At the DFT (r2SCAN) level, cubic HfWMn4 (F-43m, no. 216) (remark: metallic, and in good metals electrons carry most of the heat) shows a K/μ of 1.28, a longitudinal elastic wave velocity (v_l) of 4.62 km s⁻¹, a S-wave velocity V_S of 2.86 km s⁻¹, an average acoustic velocity of 3.15 km s⁻¹, a θ_D of 383 K and a κ_ph,min of 0.96 W/m·K. According to DFT (r2SCAN), Sr2Ag3Au (Cm) (remark: metallic, and in good metals electrons carry most of the heat) has a K/μ of 2.56, a longitudinal elastic wave velocity (v_l) of 3.18 km s⁻¹, a S-wave velocity V_S of 1.61 km s⁻¹, an average acoustic velocity of 1.81 km s⁻¹, a θ_D of 184 K and a κ_ph,min of 0.41 W/m·K. At the r2SCAN+rVV10 level, monoclinic RbHf2Br9 (P2/c, no. 13) shows a K/μ of 1.74, a longitudinal elastic wave velocity (v_l) of 2.22 km s⁻¹, a S-wave velocity V_S of 1.26 km s⁻¹, an average acoustic velocity of 1.41 km s⁻¹, a θ_D of 131 K and a κ_ph,min of 0.26 W/m·K. According to DFT (r2SCAN), tetragonal BaAu6Ge2 (P4/mmm, no. 123) (remark: metallic, and in good metals electrons carry most of the heat) has a K/μ of 3.39, a longitudinal elastic wave velocity (v_l) of 2.92 km s⁻¹, a S-wave velocity V_S of 1.34 km s⁻¹, an average acoustic velocity of 1.52 km s⁻¹, a θ_D of 165 K and a κ_ph,min of 0.42 W/m·K.